an antiparallel bilayer of GaSe-type AlS on HfS2 with its upper layer shifted 5/12 of the cell's long diagonal from AbC CbbC stacking, sites lettered from the bottom, anions in capitals, strained to a common lattice, AbC AccA is at 1/3 / r2SCAN+rVV10 (remark: not checked against measurements) / energy relative to AbC AccA stacking 8.01 meV per unit cell / interlayer spacing between the facing atomic planes 3.201 Å / electrostatic potential step (vacuum above minus below) 54.8 mV
a bilayer of GaSe-type Ga2SSe (Se-Ga-Ga-S from the bottom) on ZrS2 midway between AbC AccA and AbC BaaB stacking, sites lettered from the bottom, anions in capitals, strained to a common lattice / HSE06-D3(BJ) on r2SCAN+rVV10 geometries (remark: not checked against measurements; sensitive to the layer spacing, which this method didn't relax) / energy relative to AbC AccA stacking 28.17 meV per unit cell
a bilayer of GaSe-type Ga2SeTe (Se-Ga-Ga-Te from the bottom) on ZrSe2 midway between AbC AccA and AbC BaaB stacking, sites lettered from the bottom, anions in capitals, strained to a common lattice / rev-vdW-DF2 (remark: not checked against measurements; rough, as the gap is nearly or fully closed; sensitive to the choice of valence shells) / energy relative to AbC AccA stacking 21.22 meV per unit cell / interlayer spacing between the facing atomic planes 3.224 Å
bilayer of GaSe-type Ga2SSe (Se-Ga-Ga-S from the bottom) on PtSe2 midway between AbC AccA and AbC BaaB stacking, sites lettered from the bottom, anions in capitals, strained to a common lattice / rev-vdW-DF2 (remark: not checked against measurements; sensitive to the choice of valence shells) / energy relative to AbC AccA stacking 16.09 meV per unit cell / interlayer spacing between the facing atomic planes 3.213 Å
bilayer of GaSe-type GaInSe2 (Se-Ga-In-Se from the bottom) on ZrSe2 with its upper layer shifted 1/6 of the cell's long diagonal from AbC CbbC stacking, sites lettered from the bottom, anions in capitals, strained to a common lattice, AbC AccA is at 1/3 / r2SCAN+rVV10 (remark: not checked against measurements) / energy relative to AbC AccA stacking 49.10 meV per unit cell / interlayer spacing between the facing atomic planes 3.531 Å / electrostatic potential step (vacuum above minus below) -176.2 mV
bilayer of GaSe-type GaInS2 (S-Ga-In-S from the bottom) on SnS2 in AbC CbbC stacking, sites lettered from the bottom, anions in capitals, strained to a common lattice / optB86b-vdW (remark: not checked against measurements) / energy relative to AbC AccA stacking 77.10 meV per unit cell / interlayer spacing between the facing atomic planes 3.696 Å / electrostatic potential step (vacuum above minus below) -337.4 mV
bilayer of GaSe-type GaInS2 (S-In-Ga-S from the bottom) on PtSe2 midway between AbC AccA and AbC BaaB stacking, sites lettered from the bottom, anions in capitals, strained to a common lattice / rev-vdW-DF2 (remark: not checked against measurements; sensitive to the choice of valence shells) / energy relative to AbC AccA stacking 19.23 meV per unit cell / interlayer spacing between the facing atomic planes 3.084 Å
bilayer of GaSe-type GaInS2 (S-In-Ga-S from the bottom) on ZrS2 in AbC BaaB stacking, sites lettered from the bottom, anions in capitals, strained to a common lattice / HSE06-D3(BJ) on r2SCAN+rVV10 geometries (remark: not checked against measurements; sensitive to the layer spacing, which this method didn't relax) / energy relative to AbC AccA stacking 15.97 meV per unit cell
bilayer of GaSe-type Ga2SSe (S-Ga-Ga-Se from the bottom) on SnS2 with its upper layer shifted 5/6 of the cell's long diagonal from AbC CbbC stacking, sites lettered from the bottom, anions in capitals, strained to a common lattice, AbC AccA is at 1/3 / r2SCAN+rVV10 (remark: not checked against measurements) / energy relative to AbC AccA stacking 45.26 meV per unit cell / interlayer spacing between the facing atomic planes 3.515 Å / electrostatic potential step (vacuum above minus below) 234.1 mV
bilayer of GaSe-type Ga2SSe (S-Ga-Ga-Se from the bottom) on HfS2 in AbC CbbC stacking, sites lettered from the bottom, anions in capitals, strained to a common lattice / r2SCAN+rVV10 (remark: not checked against measurements) / energy relative to AbC AccA stacking 68.93 meV per unit cell / interlayer spacing between the facing atomic planes 3.701 Å / electrostatic potential step (vacuum above minus below) 313.8 mV
a bilayer of GaSe-type GaInSe2 (Se-Ga-In-Se from the bottom) on SnSe2 with its upper layer shifted 5/12 of the cell's long diagonal from AbC CbbC stacking, sites lettered from the bottom, anions in capitals, strained to a common lattice, AbC AccA is at 1/3 / r2SCAN+rVV10 (remark: not checked against measurements) / energy relative to AbC AccA stacking 9.48 meV per unit cell / interlayer spacing between the facing atomic planes 3.265 Å / electrostatic potential step (vacuum above minus below) -205.0 mV